{"compound": "C at the Σ5 (310)[001] symmetric tilt grain boundary in fcc Cu", "system": "most stable site, one solute atom per 0.81 nm²", "method": "DFT (r2SCAN)", "distance from the C solute to the nearest Cu atom [Å]": 1.95, "net Bader charge of the C solute [e]": -1.05, "C solute Voronoi volume [Å³]": 7.5}